Calculated properties

HSE06 run on bixbyite In2O3 (Ia-3, no. 206), iridium dopant on an indium site (IrIn), 6-fold O-coordinated In site, mean distance 2.18 Å, total magnetic moment 2 μB for q = +2 and 1 μB for q = +1 (remark: such energies were too low in their lab check) finished: vertical emission energy if radiative (electron capture at charge +2) = 0.64 eV, vertical photoionization energy (electron release from charge +1) = 2.16 eV
HSE06 run on α-Al2O3 (R-3c, no. 167), rhenium dopant on an aluminum site (ReAl), spin magnetic moments of 3 and 2 μB in charge states +1 and 0, respectively (remark: such energies were too low in their lab check) finished: vertical emission energy if radiative (electron capture at charge +1) = 2.30 eV, vertical photoionization energy (electron release from charge 0) = 4.45 eV, vertical emission energy if radiative (hole capture at charge 0) = 3.66 eV, vertical photoionization energy (hole release from charge +1) = 5.81 eV
r²SCAN run on HfZrO4 (Pc), vacancy of O next to a vacancy of Zr, on the O site with 1 Hf + 2 Zr neighbours at a mean 2.11 Å, net spin 1 μB at charge +1 and 0 μB at charge 0, in a metastable form at charge +1 (remark: such energies were too low in their lab check) finished: vertical emission energy if radiative (electron capture at charge +1) = 3.00 eV
DD-r2SCAN run on B4 ZnO, vanadium dopant on a zinc site, spin magnetic moments of 0 and 1 μB in charge states +3 and +2, respectively (remark: such values missed their lab check) finished: vertical emission energy if radiative (electron capture at charge +3) = 1.20 eV, vertical photoionization energy (hole release from charge +3) = 2.14 eV
DD-r2SCAN run on zircon-type HfSiO4, yttrium dopant on a hafnium site (YHf), spin magnetic moments of 1 and 0 μB in charge states 0 and -1, respectively (remark: such values missed their lab check) finished: vertical emission energy if radiative (electron capture at charge 0) = 5.83 eV, vertical photoionization energy (electron release from charge -1) = 8.44 eV, vertical emission energy if radiative (hole capture at charge -1) = 0.15 eV, vertical photoionization energy (hole release from charge 0) = 2.76 eV
HSE06 run on rutile SnO2, aluminum dopant on a tin site (AlSn), spin magnetic moments of 2 and 1 μB in charge states +1 and 0, respectively (remark: such energies were too low in their lab check) finished: vertical emission energy if radiative (electron capture at charge +1) = 1.47 eV, vertical photoionization energy (hole release from charge +1) = 1.39 eV
HISS run on 3C-SiC (F-43m), Cu on Si's site, net spin 2 μB at charge -1 and 1 μB at charge -2 (remark: the spin is unsure; such values missed their lab check) finished: vertical emission energy if radiative (electron capture at charge -1) = 0.27 eV, vertical photoionization energy (electron release from charge -2) = 0.88 eV, vertical emission energy if radiative (hole capture at charge -2) = 1.88 eV, vertical photoionization energy (hole release from charge -1) = 2.48 eV
HSE06 run on monoclinic HfO2, hydrogen at an interstitial site neighboring a tungsten dopant on a hafnium site (H(i)–W(Hf)), μ_tot(q = +1) = 2 μB, μ_tot(q = 0) = 1 μB, q = +1 in a metastable atomic configuration (remark: a lower electronic state was found; the host also self-traps holes; such energies were too low in their lab check) finished: vertical emission energy if radiative (hole capture at charge 0) = 0.52 eV
r²SCAN run on diamond cubic Si (Fd-3m, no. 227), tin on a lattice site neighboring gold on a lattice site (SnSi–AuSi), spin magnetic moments of 1 and 0 μB in charge states 0 and -1, respectively (remark: such energies were too low in their lab check) finished: vertical emission energy if radiative (electron capture at charge 0) = 0.08 eV, vertical photoionization energy (electron release from charge -1) = 0.28 eV, vertical emission energy if radiative (hole capture at charge -1) = 0.49 eV, vertical photoionization energy (hole release from charge 0) = 0.69 eV
HSE06 run on InGaZnO4 (P2/m), Zn on Ga's site next to a vacancy of Ga, with its cations ordered, net spin 0 μB at charge -2 and 1 μB at charge -3, in a metastable form at charge -2 (remark: one charge is never the lowest (negative U); may be a broken-symmetry spin state; the pair isn't bound at some charges; such energies were too low in their lab check) finished: vertical emission energy if radiative (electron capture at charge -2) = 0.26 eV, vertical photoionization energy (electron release from charge -3) = 2.25 eV, vertical emission energy if radiative (hole capture at charge -3) = 0.77 eV, vertical photoionization energy (hole release from charge -2) = 2.76 eV
HSE06 run on hexagonal La2O3, bismuth dopant on a lanthanum site (BiLa), spin magnetic moments of 1 and 0 μB in charge states +1 and 0, respectively (remark: one charge is never the lowest (negative U); such energies were too low in their lab check) finished: vertical emission energy if radiative (electron capture at charge +1) = 3.45 eV, vertical photoionization energy (electron release from charge 0) = 5.17 eV
HSE06 run on monoclinic ZrO2, carbon dopant on an oxygen site (CO), O site with 3 Zr ligands, mean bond length 2.09 Å, net spin moment 2 μB when the charge is +2 and 1 μB when it is +1, metastable geometry at charge +1 (remark: one charge is never the lowest (negative U); the spin is unsure; such energies were too low in their lab check) finished: vertical emission energy if radiative (electron capture at charge +2) = 1.23 eV, vertical photoionization energy (electron release from charge +1) = 3.32 eV
DD-r2SCAN run on cubic Y2O3 (Ia-3, no. 206), zirconium dopant on an yttrium site (ZrY), Y site with 6 O ligands, mean bond length 2.28 Å, net spin moment 1 μB when the charge is 0 and 0 μB when it is -1, metastable geometry at charge -1 (remark: a lower electronic state was found; the host also self-traps holes; such values missed their lab check) finished: vertical emission energy if radiative (hole capture at charge -1) = 5.15 eV
r²SCAN run on beta-Si3N4 (P63/m), Ti on Si's site next to a vacancy of N, on the N site with 3 Si neighbours at a mean 1.74 Å, net spin 0 μB at charge -1 and 1 μB at charge -2, in a metastable form at charge -1 (remark: such energies were too low in their lab check) finished: vertical emission energy if radiative (electron capture at charge -1) = 1.15 eV, vertical photoionization energy (electron release from charge -2) = 2.35 eV, vertical emission energy if radiative (hole capture at charge -2) = 2.64 eV, vertical photoionization energy (hole release from charge -1) = 3.84 eV
HSE06 run on rutile (TiO2), ruthenium dopant on a titanium site (RuTi), spin magnetic moments of 2 and 1 μB in charge states 0 and -1, respectively (remark: depends on the cell's size; the host also self-traps holes; such energies were too low in their lab check) finished: vertical emission energy if radiative (hole capture at charge -1) = 1.43 eV, vertical photoionization energy (hole release from charge 0) = 2.86 eV
HISS run on cuprite (Cu2O), nitrogen dopant on an oxygen site (NO), spin magnetic moments of 1 and 0 μB in charge states 0 and -1, respectively (remark: such values missed their lab check) finished: vertical emission energy if radiative (electron capture at charge 0) = 1.83 eV, vertical photoionization energy (electron release from charge -1) = 2.08 eV, vertical emission energy if radiative (hole capture at charge -1) = 0.78 eV, vertical photoionization energy (hole release from charge 0) = 1.02 eV